DFT results

When Sc2SbAsSe6 (Pm) is calculated with PET-OMat-S (machine-learned potential), the shear modulus (Hill average) is 13.38 GPa, the Young's modulus (Hill average) is 35.13 GPa, the highest zone-centre vibration of the computed cell is 265.3 cm⁻¹, the energy of mixing from ScAsSe3 and ScSbSe3 in the P21/m structure is 3.580 meV/atom, the Poisson's ratio (Hill average) is 0.312 and the longitudinal speed of sound in a polycrystal is 3.207 km/s.